{"compound": "amorphous Al2O3 with 7.2×10¹⁴ OH/cm²", "system": "butanoic acid adsorbed, 1.11 nm² cell", "method": "r2SCAN+rVV10", "remark": "one patch of a glass that a learned potential made; the slab has a lower form", "minimum O(molecule)–Al(surface) distance [Å]": 1.89, "minimum H(molecule)–O(surface) distance [Å]": 1.48, "maximum fractional increase in the molecule's O-H bond length upon adsorption [%]": 9, "Q_Bader(adsorbate) [e]": -0.08}